## clean CoSi$_{2}$(111) with the surface stacking sequence Si/Co/Si, surface Co atom (bonded to 7 Si, and to O of the adsorbate; 0.6 Å below the adsorbate-free surface's top heavy atom) beside reacted H2O2 (split into OH (on Si) and OH (on Co and Si)), coverage 0.91 per nm²
RPBE ΔSCF on r²SCAN+rVV10 geometries results
remark: its lab check passed, but had no case like this; its calibration, in a metal, may not carry over; other products may be lower
core-level Co 2p3/2 binding energy (from the Fermi level, calibrated to one measured line): 778.29 eV

## 4H-silicon carbide (P6$_{3}$mc), P$_{Si}$–C$_{i}$ complex, 4H polytype, charge -1, C1 but nearly Cs symmetry
PBEsol at r²SCAN's lattice results
bond length C-C (at the defect): 1.446 Å
bond length P-C (the shortest at the defect): 1.638 Å

## Ga$_{2}$O$_{3}$ in the amorphous phase, Ga atom (bonded to 4 O; to 5 O without the defect; 3.17 Å from the defect) at an O vacancy (charge +2; the missing O was bonded to 3 Ga; nearest metals Ga at 2.1 Å, Ga at 2.4 Å, Ga at 3.0 Å, Ga at 3.2 Å and Ga at 3.5 Å)
r2SCAN meta-GGA results
remark: not checked against measurements; a learned potential made the glass; the structure isn't a minimum in HSE06; includes a lasting rearrangement of the glass; without the cell's charged background, about 0.2 eV higher per unit of positive charge; with the core hole its sign may differ
initial-state Ga 1s binding-energy shift (relative to its element's mean in the defect-free film): 0.64 eV
initial-state Ga 1s binding-energy shift (relative to the same atom without the defect): 0.11 eV

## gaseous HfOBr⁺, singlet, cation of: bromooxohafnium
ωB97X-D3(BJ) results
Hf-O distance: 1.701 Å
Hf-Br distance: 2.414 Å
Br-Hf-O angle: 108 degrees